{"formula": "(10-10) HfRhGa surface", "sg": "P-62m, hexagonal", "case": "film thickness 6.3 Å", "xc": "DFT (PBE)", "density of electronic states g(E) within roughly 0.2 eV on either side of the Fermi level [states/eV per atom]": 1.080}
{"formula": "TaMoSe4", "case": "V_Ta^{×} in a sheet, supercell size: 36 atoms", "xc": "DFT (r2SCAN)", "density of electronic states g(E) within roughly 0.4 eV on either side of the Fermi level [states/eV per atom]": 0.350}